Calculated properties

At the HSEsol+SOC level, a (100)-oriented surface of tetragonal ordered In₀.₄Ga₀.₆P (I-4m2) (4.0 Å film) shows a calculated band gap of 2.22 eV. Measurements on In0.4Ga0.6P (alloy, F-43m) find an optical gap of 1.85 eV (continuous film 3-3.5 nm thick on GaP(111), made by In ion implantation and annealing, optical absorption edge extrapolation).

According to DFT (PBEsol), a Te substitutional on Br (site 1 of 3) in orthorhombic sodium tetrabromogallate (Pnma) (1 in 16) has a net spin moment of the cell of 1 μB and a largest spin moment on one atom of 0.435 μB.

According to r2SCAN meta-GGA, a Pt substitutional on Ir in monoclinic MgIrP (P2₁/c) (12.5% Pt) has a density of states within about 0.4 eV of the Fermi level of 0.210 states/eV per atom.

According to r2SCAN meta-GGA, a Pd substitutional on Cu in tetragonal Hf₄CuP (P4/mcc) (1 in 4) has a density of states within about 0.4 eV of the Fermi level of 0.740 states/eV per atom.

According to mBJ, a B substitutional on Al in triclinic ZnAlSiN₃ (P1) (1 in 6) has a calculated widest gap near the Fermi level of 4.508 eV and a calculated gap between filled and empty levels of 4.508 eV.

At the HSE06 hybrid DFT level, monoclinic UCrO₄ (P2₁/c) (remark: doubtful: it includes the strain energy of another functional's geometry) shows an energy of formation of -3.01 eV per atom.

According to MS0, rhombohedral ordered Hf₀.₅Zr₀.₅As₀.₅P₀.₅ (R3m) has a density of states within about 0.4 eV of the Fermi level of 0.193 states/eV per atom.

According to N12, orthorhombic Co₁₀Ni₃Pt₃ (Imm2) has a density of states within about 0.4 eV of the Fermi level of 1.190 states/eV per atom, a spin polarisation near the Fermi level of -64.21 % and a largest spin moment on one atom of 1.669 μB.

According to PET-OMat-S (machine-learned potential), tetragonal ordered Sr₀.₅Ca₀.₅Co₂N₂ (I422) (remark: doubtful: the cell and its end members may not have kept one structure) has an energy of mixing from SrCo2N2 and CaCo2N2 in the I4/mcm structure of 4.103 meV/atom.

According to HISS, a neutral Al vacancy (next to 9 Al and 2 Ni) in RuNiAl12 (Amm2) (28-atom cell) has a density of states within about 0.4 eV of the Fermi level of 0.256 states/eV per atom.

According to SevenNet-0 (machine-learned potential), Cs4RbCuSb2 (R-3m) has a bulk modulus of 14 GPa.

According to r2SCAN meta-GGA, a (010)-oriented surface of orthorhombic Pt₅Pd₄ (Immm) (12.4 Å film) has a calculated band gap of 0.00 eV.

At the HISS level, a (100)-oriented surface of tetragonal Mg₂Pd (I4/mcm) (6.3 Å film) (remark: doubtful: it includes the strain energy of another functional's geometry) shows a surface energy of 1.23 J/m².

According to HSE06 hybrid DFT, a (100)-oriented surface of tetragonal ordered Ga₀.₂Al₀.₈As₀.₈Sb₀.₂ (I-4m2) (6.1 Å film) has a surface energy of 0.77 J/m².

According to HSE06 hybrid DFT, monoclinic Zr₅Cu₂Al (C2/m) has a density of states within about 0.4 eV of the Fermi level of 0.648 states/eV per atom.

According to vdW-DF-cx, trigonal Hf₂TiSe₆ (P-31m) (remark: doubtful: the gap is so narrow that the bands may be crossed or inverted) has a calculated band gap of 0.11 eV.

At the r²SCAN+D3(BJ)-ATM level, a (100)-oriented surface of monoclinic YHOSe (P2₁/m) (5.1 Å film) shows a surface energy of 0.62 J/m².

According to PET-OMat-S (machine-learned potential), rhombohedral ordered In₀.₂₅Ga₀.₇₅As₀.₂₅Sb₀.₇₅ (R3m) has a bulk modulus of 43 GPa.

At the DFT (PBEsol) level, a (110)-oriented surface of tetragonal Mg₂ScZn (P4mm) (13.3 Å film) shows a surface energy of 1.00 J/m².

At the r²SCAN+SOC level, Y2Pt2In (P4/mbm) (remark: doubtful) shows a density of states within about 0.2 eV of the Fermi level of 0.514 states/eV per atom.

At the DFT-LDA level, orthorhombic YInN₂ (Pmmm) (remark: doubtful) shows a hole mass (harmonic mean over directions) of 0.452 m_e.

According to r2SCAN meta-GGA, monoclinic ordered Ba₀.₅Ca₀.₅Rh₂In (P2/m) has a density of 6.947 g/cm³, a mean distance to the nearest neighbour of 2.718 Å, a mean distance from Ba to its 2 nearest neighbours of 2.956 Å and a mean distance from Ca to its 2 nearest neighbours of 2.741 Å.

According to r2SCAN meta-GGA, orthorhombic Hf₂TaFe (Fmmm) has a volume of 17.9 Å³ per atom.

According to r2SCAN meta-GGA, the (101) surface of Co2NiAl3 (P4/mmm) (10.7 Å film) has a mean distance to the nearest neighbour of 2.407 Å, a distance between the film's outermost nuclei of 9.737 Å and a shortest distance between two atoms of 2.322 Å.